Pt₃GeSi₂ in C222, No. 21 by GGA-PBEsol => mass per unit volume 12.44 g cm⁻³, mean distance to the closest neighbouring atom 2.480 Å, cell length a 5.702 Å, unit-cell parameter b 5.808 Å, lattice parameter c 5.755 Å, mean distance between the germanium site and the 4 closest atoms 2.531 Å
Ti₄NbVSi₄ in P4/m, No. 83 by r2SCAN meta-GGA => mass per unit volume 4.987 g cm⁻³, mean distance to the closest neighbouring atom 2.481 Å, cell length a 6.580 Å, lattice parameter c 3.442 Å, average distance d_avg from Nb to the 4 nearest atoms 2.627 Å, average distance d_avg from V to the 4 nearest atoms 2.556 Å
CaO in P4₂/mnm, No. 136 by r2SCAN meta-GGA => mass per unit volume 2.542 g cm⁻³, mean distance to the closest neighbouring atom 2.241 Å, cell length a 6.201 Å, lattice parameter c 3.811 Å, mean distance between the calcium site and the 4 closest atoms 2.254 Å [observed: CaO (lime, cubic, Fm-3m): density 3.3 g/cm³]
TiTaWPt in F-43m by r2SCAN meta-GGA => mass per unit volume 15.65 g cm⁻³, mean distance to the closest neighbouring atom 2.756 Å, cell length a 6.366 Å, mean distance between the platinum site and the 8 closest atoms 2.756 Å
AgCd₂InSe₂S₂ in Fmm2, No. 42 by r2SCAN meta-GGA => mass per unit volume 5.215 g cm⁻³, mean distance to the closest neighbouring atom 2.540 Å, cell length a 8.495 Å, unit-cell parameter b 8.512 Å, lattice parameter c 11.79 Å, mean distance between the silver site and the 4 closest atoms 2.614 Å
LaAg₂InO₄ in P3̄m1, No. 164 by HSE06 hybrid DFT => mass per unit volume 6.423 g cm⁻³, mean distance to the closest neighbouring atom 2.125 Å, cell length a 3.571 Å, lattice parameter c 12.49 Å, mean distance between the silver site and the 2 closest atoms 2.063 Å
Ni2SiO4 in Fd-3m, -1.6% biaxial strain in the (110) plane by HSE06 hybrid DFT => mass per unit volume 5.441 g cm⁻³, mean distance to the closest neighbouring atom 1.758 Å, min. Si–1NN distance 1.646 Å, maximum distance from Si to its first-shell neighbors 1.649 Å, perpendicular strain ε_⊥ along the (110) normal 1.366 % [observed: unstrained Ni2SiO4 (spinel, Fd-3m): density 5.35 g/cm³]
Mg2RuZn in Imm2 by r2SCAN meta-GGA => mass per unit volume 5.692 g cm⁻³, mean distance to the closest neighbouring atom 2.662 Å, cell length a 3.444 Å, unit-cell parameter b 4.201 Å, lattice parameter c 8.672 Å, mean distance between the zinc site and the 14 closest atoms 2.923 Å
YAlP2 in P3m1 by r2SCAN meta-GGA => mass per unit volume 2.884 g cm⁻³, mean distance to the closest neighbouring atom 2.455 Å, cell length a 4.125 Å, lattice parameter c 6.950 Å, first-shell ⟨d⟩ at the P site 2.450 Å
MoNb₂N₃ in Cm, No. 8 by r2SCAN meta-GGA => mass per unit volume 8.465 g cm⁻³, mean distance to the closest neighbouring atom 2.201 Å, cell length a 7.632 Å, unit-cell parameter b 2.928 Å, lattice parameter c 5.815 Å, β angle of the conventional unit cell 102.2 deg
Cd₄MgBeS₂Se₄ in Cm, No. 8 by HSE06 hybrid DFT => mass per unit volume 4.741 g cm⁻³, mean distance to the closest neighbouring atom 2.434 Å, cell length a 21.49 Å, unit-cell parameter b 4.131 Å, lattice parameter c 7.212 Å, β angle of the conventional unit cell 109.2 deg
ordered Y₂In₀.₅Al₀.₅ in P6̄m2, No. 187 by r2SCAN meta-GGA => mass per unit volume 4.995 g cm⁻³, mean distance to the closest neighbouring atom 3.151 Å, cell length a 5.320 Å, lattice parameter c 6.748 Å, first-shell ⟨d⟩ at the Y site 3.431 Å